Computed values

compound  symmetry  case  theory  adsorption energy of whole H2O in r2SCAN [eV]
(010) Re3Ge7 surface  Cmcm, orthorhombic  -  r2SCAN meta-GGA  -0.22
(010) Zn8FeGa3O9N3 surface  P1, triclinic  -  r2SCAN meta-GGA  -1.00
Co3RuPd2  P21/m  (100) surface  r2SCAN meta-GGA  -0.72
(001) Pb3Bi24ThTe12Se12S4 surface  Cm, monoclinic  -  r2SCAN meta-GGA  -0.67
NbRh5Se  P4/mmm  (001) surface  r2SCAN meta-GGA  -0.35
(130) Pt2CuB surface  Cmcm, orthorhombic  -  r2SCAN meta-GGA  -0.52
(001) α-Sr2VO4 surface  -  -  r2SCAN meta-GGA  -0.82
(110) RhIrP surface  F-43m, cubic  -  r2SCAN meta-GGA  -0.50
(100) rock salt HfN surface  -  -  r2SCAN meta-GGA  -0.84
(10-11) WP surface  P-6m2, hexagonal  -  r2SCAN meta-GGA  -0.82
(101) Ni4OsPt10Zn surface  P4/mmm, tetragonal  -  r2SCAN meta-GGA  -0.67
(001) Ta3Sn2B4 surface  Immm, orthorhombic  -  r2SCAN meta-GGA  -0.09
(0001) V4Pt2C3 surface  P-3m1, trigonal  -  r2SCAN meta-GGA  -0.30
(112) ordered Mg0.5Zn0.5Pt surface  I4/mmm, tetragonal  -  r2SCAN meta-GGA  -0.78
Au9Ti24N16  Cm  (001) surface  r2SCAN meta-GGA  -0.28
(010) Pd3In2P surface  Cmcm, orthorhombic  -  r2SCAN meta-GGA  -0.54
(0001) TiTaAuN surface  R-3m, rhombohedral  -  r2SCAN meta-GGA  -0.29
Ir4Ge5  P-4c2  (112) surface  r2SCAN meta-GGA  -0.71
Nb3Co2Au3  P4/mmm  (001) surface  r2SCAN meta-GGA  -0.25
In6Zr9N13  P-3m1  (0001) surface  r2SCAN meta-GGA  -0.12
Hf9Ti3Os8Pd8  C2/m  (001) surface  r2SCAN meta-GGA  -0.43
(010) Ru3As2P surface  Pnma, orthorhombic  -  r2SCAN meta-GGA  -0.46
(100) Sr4RhSn2O10 surface  P2_1/c, monoclinic  -  r2SCAN meta-GGA  -1.07
(111) TcIr3 surface  Pm-3m, cubic  -  r2SCAN meta-GGA  -0.73